DFT results

Calculations on MgCu2-type BaPd$_2$ with DFT-PBE yield a theoretical density of 8.82 g/cm3, a formation energy ΔE$_{cp}$ relative to the most competing phases of -154 meV/atom, a cohesive energy of 3.71 eV per atom and a N(E$_F$) of 0.24 per eV per atom.
With DFT-r2SCAN, we obtain for orthorhombic ScIrIn in Pnma a theoretical density of 10.06 g/cm3, a formation energy ΔE$_{cp}$ relative to the most competing phases of 54 meV/atom, a cohesive energy of 5.24 eV per atom and a N(E$_F$) of 0.51 per eV per atom.
With r2SCAN+rVV10, we obtain for cubic LiTl$_2$AlF$_6$ in Fm$\bar{3}$m a theoretical density of 7.01 g/cm3, a formation energy ΔE$_{cp}$ relative to the most competing phases of 19 meV/atom and a cohesive energy of 4.54 eV per atom.
Calculations on rhombohedral ordered Mg$_{0.25}$Cd$_{0.75}$Cl$_2$ in R$\bar{3}$m with r2SCAN+rVV10 yield a theoretical density of 3.70 g/cm3, a formation energy ΔE$_{cp}$ relative to the most competing phases of 7 meV/atom and a cohesive energy of 2.98 eV per atom.
Calculations on hexagonal CaZnSi in P6$_3$/mmc with DFT-PBEsol yield a theoretical density of 3.63 g/cm3 and a N(E$_F$) of 0.18 per eV per atom.
Calculations on LaTcSi in Pnma with DFT-r2SCAN yield a theoretical density of 7.45 g/cm3, a formation energy ΔE$_{cp}$ relative to the most competing phases of 114 meV/atom, a cohesive energy of 5.47 eV per atom and a N(E$_F$) of 0.74 per eV per atom.
Calculations on Ca2La7In3N3 in Cmmm with DFT-PBE yield a theoretical density of 5.97 g/cm3, a formation energy ΔE$_{cp}$ relative to the most competing phases of -2 meV/atom, a cohesive energy of 4.58 eV per atom and a N(E$_F$) of 0.52 per eV per atom.
With DFT-r2SCAN, we obtain for spinel CdRh$_2$O$_4$ a theoretical density of 7.46 g/cm3, a formation energy ΔE$_{cp}$ relative to the most competing phases of -53 meV/atom and a cohesive energy of 4.36 eV per atom.
With DFT-r2SCAN, we obtain for BaGaGeH in P3m1 a theoretical density of 5.47 g/cm3, a formation energy ΔE$_{cp}$ relative to the most competing phases of -32 meV/atom and a cohesive energy of 3.39 eV per atom.
With DFT-r2SCAN, we obtain for Ni2RuZnGa2 in Cmmm a theoretical density of 9.41 g/cm3, a cohesive energy of 4.12 eV per atom and a N(E$_F$) of 0.29 per eV per atom.
With DFT-r2SCAN, we obtain for hexagonal Hf$_3$IrGa$_5$ in P$\bar{6}$2m a theoretical density of 11.74 g/cm3, a formation energy ΔE$_{cp}$ relative to the most competing phases of 17 meV/atom, a cohesive energy of 5.13 eV per atom and a N(E$_F$) of 0.31 per eV per atom.
With r2SCAN+D4, we obtain for monoclinic BiZnO$_2$Cl in P2$_1$/m a theoretical density of 6.57 g/cm3.
With r2SCAN+rVV10, we obtain for BaCa3Te4 in R-3m a theoretical density of 4.61 g/cm3, a formation energy ΔE$_{cp}$ relative to the most competing phases of 22 meV/atom and a cohesive energy of 4.31 eV per atom.
In the lab, PbF4 (I4/mmm) shows a density of 6.7 g/cm³. With optB86b-vdW, we obtain for tetragonal PbF$_4$ in I4/mmm a theoretical density of 6.27 g/cm3 and a formation energy ΔE$_{cp}$ relative to the most competing phases of 27 meV/atom.
Calculations on orthorhombic BaYCuTe$_3$ in Cmcm with r2SCAN+rVV10 yield a theoretical density of 6.03 g/cm3, a formation energy ΔE$_{cp}$ relative to the most competing phases of -34 meV/atom and a cohesive energy of 4.52 eV per atom.
Calculations on TbCo2Si2 in #139 with DFT-r2SCAN yield a theoretical density of 7.64 g/cm3, a formation energy ΔE$_{cp}$ relative to the most competing phases of -91 meV/atom and a N(E$_F$) of 0.44 per eV per atom.